Task: estimate the r2SCAN meta-GGA result for a dilute Cr solute in Ta2N (ditantalum nitride) (P-31m).
Answer: heat of solution of Cr on Ta's site 1.03 eV, heat of solution of Cr on Ta's site at saturation 1.03 eV, change of volume by one atom of Cr on Ta's site -3.1 Å³ and binding energy of Cr on Ta's site with a vacancy 0.35 eV